At the DFT (r2SCAN) level, Ge on Al's site next to interstitial H in wurtzite AlN [P63mc] (charge 0) shows a mean Bader charge on 2 Al atoms at 3.3 Å from the defect centre of 2.42 e, a net Bader charge of one aluminum atom located 3.4 Å from the centre of the defect of 2.41 e, a net Bader charge of one aluminum atom located 3.9 Å from the centre of the defect of 2.42 e, a net Bader charge of one aluminum atom located 4.4 Å from the centre of the defect of 2.41 e and a net Bader charge of one aluminum atom located 4.6 Å from the centre of the defect of 2.41 e.

At the r2SCAN on r2SCAN+rVV10 geometries level, a surface Al atom (bonded to 5 O, and to N of the adsorbate; 1.8 Å below the adsorbate-free surface's top heavy atom) beside intact adsorbed NMe3 on a-Al2O3 (7.2 OH/nm²) (at a coverage of 0.90/nm²) (remark: one small patch, and a learned potential made the glass; the surface is metastable, as it has a lower form) shows a Bader atomic charge q(Al) in the electronic ground state of 2.51 e and a Bader charge on Al in the core-hole state, including the charge of the hole of 2.90 e.